{"compound": "As6HfK2O12", "space_group": "R-3", "method": "r2SCAN", "net spin moment [μB/atom]": 0.00}
{"compound": "AlGeNa4", "space_group": "P4/nmm", "method": "PBEsol", "net spin moment [μB/atom]": 0.00}
{"compound": "Nb2BeBP", "space_group": "P-6m2", "method": "r2SCAN", "net spin moment [μB/atom]": 0.00}
{"compound": "Rb2Bi2Cl5F3", "space_group": "Amm2", "method": "r²SCAN+rVV10", "net spin moment [μB/atom]": 0.00}
{"compound": "Cl2PSc2", "space_group": "P-3m1", "method": "r²SCAN+rVV10", "net spin moment [μB/atom]": 0.00}
{"compound": "InO", "space_group": "I4/mmm", "method": "PBEsol", "net spin moment [μB/atom]": 0.00}
{"compound": "CsLaW2O8", "space_group": "R-3", "method": "r2SCAN", "net spin moment [μB/atom]": 0.00}
{"compound": "Sc2NS", "space_group": "P63/mmc", "method": "r²SCAN+rVV10", "net spin moment [μB/atom]": 0.00}
{"compound": "ZrTa2AlC2", "space_group": "P63/mmc", "method": "r2SCAN", "net spin moment [μB/atom]": 0.00}
{"compound": "CaO6SrTi2", "space_group": "Pbcm", "method": "r²SCAN+rVV10", "net spin moment [μB/atom]": 0.00}
{"compound": "InAlSe2", "space_group": "I4/mcm", "method": "r²SCAN+rVV10", "net spin moment [μB/atom]": 0.00}
{"compound": "Ir15Li2Mo3", "space_group": "R-3m", "method": "PBEsol", "net spin moment [μB/atom]": 0.00}
{"compound": "AlCTi2 MAX phase", "method": "PBEsol", "net spin moment [μB/atom]": 0.00}
{"compound": "CdSe", "space_group": "Fm-3m", "method": "r2SCAN", "net spin moment [μB/atom]": 0.00}
{"compound": "Cs5Lu3O23Sn8", "space_group": "P-1", "method": "r2SCAN", "net spin moment [μB/atom]": 0.00}
{"compound": "CClF5", "space_group": "R3m", "method": "r²SCAN+rVV10", "net spin moment [μB/atom]": 0.00}
{"compound": "AuLiPSnSr", "space_group": "P3m1", "method": "r2SCAN", "net spin moment [μB/atom]": 0.00}
{"compound": "Sr2MgMoN4", "space_group": "Pnma", "method": "PBEsol", "net spin moment [μB/atom]": 0.00}
{"compound": "KInBr3", "space_group": "R-3", "method": "optB86b-vdW", "net spin moment [μB/atom]": 0.00}
{"compound": "AuCaP2Zn2", "space_group": "P63/mmc", "method": "PBEsol", "net spin moment [μB/atom]": 0.00}
{"compound": "GaPt3Y2", "space_group": "R-3m", "method": "PBE", "net spin moment [μB/atom]": 0.00}
{"compound": "I2Sr7Tl6", "space_group": "I4/mmm", "method": "r²SCAN+rVV10", "net spin moment [μB/atom]": 0.00}
{"compound": "GePtSe", "space_group": "Pmn21", "method": "r2SCAN", "net spin moment [μB/atom]": 0.00}
{"compound": "Fe3Mn2Th", "space_group": "P6mm", "method": "r2SCAN", "net spin moment [μB/atom]": 0.00}